{"formula": "CdZrSi2O7", "sg": "C2", "xc": "GW (G0W0@HSE06)", "photon energy at which the absorption coefficient reaches 10 μm⁻¹ [eV]": 7.403, "reflectivity at 589 nm [%]": 6.972, "index of refraction at 589 nm": 1.718, "optical extinction coefficient at a wavelength of 589 nm": 0.000, "index of refraction at 193 nm": 1.978, "optical extinction coefficient at a wavelength of 193 nm": 0.000}
{"formula": "Ga4AlAs3Sb2", "sg": "Imm2", "xc": "HSE", "volume per atom [Å³ per atom]": 25.2}